DFT results

With r2SCAN, we obtain for Sc6Mg5Sn in Cmmm an electrons per atom (filled shells, Sc 3d) of 2.1, a band centre from the Fermi level (filled shells, Sc 3d) of -1.05 eV, an electrons per atom (filled shells, Sn 5s) of 1.5, a band centre from the Fermi level (filled shells, Sn 5s) of -7.81 eV, an electrons per atom (filled shells, Sn 5p) of 3.6 and a band centre from the Fermi level (filled shells, Sn 5p) of -2.63 eV.
Calculations on Sc6Co2Ge in Immm with r2SCAN yield a colour CIELAB (L*) of 78, a colour CIELAB (a*) of 1, a colour CIELAB (b*) of 0.00 and a colour CIELAB (C*) of 1.